[LDA] alpha-BiSeO3Cl, neutral missing Se atom, 24-atom host supercell: net magnetic moment of the simulation cell (spin only) = 2 Bohr magnetons, largest single-site spin moment (m_max) = 1.042 Bohr magnetons